First-principles data

| Compound | Symmetry | Case | Functional | Remark | Result |
|---|---|---|---|---|---|
| monoclinic ZrO2 | P21/c | Cl on O's site next to La on Zr's site, charge +1, spin 1/2, on the O site with 3 Zr at a mean 2.09 Å, about C1 symmetry, nucleus: Zr with 7 O at 2.06 to 2.26 Å, 2.26 Å from the atom with the most spin | HSE | this charge is never the stable one | quadrupolar coupling constant of ⁹¹Zr -32.4 MHz; η 0.33; Voronoi atomic spin population ρ -0.007 electrons; spin-up minus spin-down s occupation in the atom's PAW sphere -0.002 electrons; spin-up minus spin-down p occupation in the atom's PAW sphere -0.001 electrons; d-projected spin magnetization within the atom's PAW sphere -0.005 electrons |
| ordered Hf₀.₅Zr₀.₅O₂ | Pc | Ga_Hf–Si_Hf, polar orthorhombic phase, Hf and Zr in alternate (001) planes, charge 0, spin 1/2, about C1 symmetry, nucleus: Zr with 7 O at 2.04 to 2.33 Å, 3.45 Å from the atom with the most spin | r2SCAN on HSE06 geometries | a lower, rearranged state exists; the sign means little, as η is near 1 | quadrupolar coupling constant of ⁹¹Zr -30.5 MHz |